Computed values

gas-phase dissociation BCl(OEt)⁻ (in loosely held pieces) → BCl⁻ + OEt by ωB97M-V//ωB97X-D3(BJ) (remark: not checked against measurements; a structure keeps a stray imaginary mode) => dissociation energy (T = 0 K) 5.39 eV
Cu(2 2 3) surface in Fm$\bar{3}$m, unreconstructed, vicinal to (111) by RPBE on rescaled PBEsol geometries (remark: not checked against measurements) => work function 4.4 eV; vs experiment: Cu (Fm-3m): work function = 4.5 eV (approximate value)
freestanding ZrO$_{2}$ membrane with ($\bar{1}$11) faces and 5 cation layers, derived from the monoclinic P21/c polymorph, with 4 H2O taken up on each face per 44 Å² cell by LDA on r2SCAN+rVV10 geometries (remark: not checked against measurements) => E$_{rel}$ w.r.t. monoclinic P21/c bulk and H$_{2}$O(g) at 0 K -222.3 meV per cation
the gas-phase reaction LaMe3 + H2O → LaMe2(OH) + CH4 by CCSD(T)//PBE0-D3(BJ) (remark: not checked against measurements; the reactants first form a complex; the barrier from the reactants' complex may be much higher) => ΔH^‡ at 298 K for one step, referenced to isolated reactants -74.6 kJ mol⁻¹
gas-phase reaction SbF → Sb + F by r2SCAN-D4//PBE0-D3(BJ) => BDE at 298 K 410.2 kJ mol⁻¹
alpha-quartz SiO2 in P3221, interstitial O, net spin 0 μB at charge 0 and 1 μB at charge -1 by HISS (remark: this method missed its lab check) => charge-state transition level (0/-1) referenced to the VBM 4.94 eV, charge-state transition level (0/-1) under the CBM 4.03 eV
cubic rocksalt (B1) AlN with magnesium and silicon substituting 4.17% and 4.17% of the cations, respectively, stress-free, one quasi-random Al44Mg2Si2N48 cell by PBEsol (remark: not checked against measurements) => unit-cell parameter a 4.049 angstrom
otherwise H-terminated Si(001)-(2×1) with rebonded SB steps, reaction GeH3SiH3(g) → GeH3* + SiH3* (dissociative adsorption) at two neighbouring rebonded atoms at a step's foot (bare Si and bare Si), 4.73 nm² cell by r2SCAN+rVV10 (remark: not checked against measurements; other bonds change too; the product isn't quite the equation's) => product energy referenced to the separated reactants -1.37 eV